Calculated properties

According to r2SCAN+U, orthorhombic Ni₂CoV₂O₈ (nickel cobalt vanadium oxide) (Cmce) has an electron DOS mass m_de of 7.0 m₀, a conduction band effective density of states N_c at 300 K of 4.6e+20 cm⁻³, a separation between the lowest conduction band and the next one of the same spin of 0.00 eV, an opposite-spin CB edge relative to the overall CB minimum of 0.12 eV, a hole mass of 3.8 m₀ and a hole DOS mass m_dh of 3.9 m₀.
According to r2SCAN+rVV10, monoclinic C₆H₆NBr (P2₁/m) has a valence-band separation E_v1 − E_v2 of 0.10 eV.
At the r2SCAN meta-GGA level, orthorhombic Dy₂ZnS₄ (dysprosium zinc sulfide) (Pnma) (remark: 4f levels left out) shows an E_hull of 19 meV atom⁻¹ and a density ρ of 5.14 g/cc.
At the r2SCAN+U level, monoclinic Na₂CuP₄O₁₂ (C2/c) shows a mean Bader charge on sodium atoms of 0.91 e, a mean Bader charge on copper atoms of 1.36 e, a mean Bader charge on phosphorus atoms of 3.88 e and a mean Bader charge on oxygen atoms of -1.56 e.
According to r2SCAN+rVV10, trigonal ordered ZrTe₁.₅Se₀.₅ (P3̄m1) (remark: metallic, and in good metals electrons carry most of the heat) has a ratio of bulk modulus to shear modulus of 1.39, a v_l of 3.00 km/s, a S-wave velocity V_S of 1.82 km/s, an average sound velocity of 2.01 km/s, a Debye temperature of 193 K and a minimum lattice thermal conductivity of 0.38 W/mK.
According to r2SCAN+rVV10, NiAu2Sb6 (P-31m) has a volume-normalized absorption cross section of a small nanosphere in water (400–700 nm) of 11 μm²/μm³ and a volume-normalized absorption cross section of a small nanosphere in water (700–1350 nm) of 2.9 μm²/μm³.
At the r2SCAN meta-GGA level, tetragonal CePd₂As₂ (cerium palladium arsenide) (I4/mmm) shows a Ce 5d orbital occupancy per atom of 2.1, a normalized first moment of the occupied Ce 5d projected density of states about E_F of -2.94 eV, a Ce 4f orbital occupancy per atom of 1.2, a normalized first moment of the occupied Ce 4f projected density of states about E_F of -0.61 eV, a Pd 4d orbital occupancy per atom of 9.3 and a normalized first moment of the occupied Pd 4d projected density of states about E_F of -3.43 eV.
At the r2SCAN meta-GGA level, tetragonal YPt₂Zn₄ intermetallic (P4₂/mnm) shows a width of the hyperbolic region of 0.00 eV and a mean imaginary part of the interband dielectric function from 800 to 2500 nm of 37.